We ran rSCAN on a 2D sheet of matlockite-type BiOCl (N = 2 layers) and found that its hole mass (harmonic mean over directions) is 0.712 m_e.

We ran WC on trigonal CdNa₂STe (space group P3m1, no. 156) and found that its hole mass (harmonic mean over directions) is 0.297 m_e.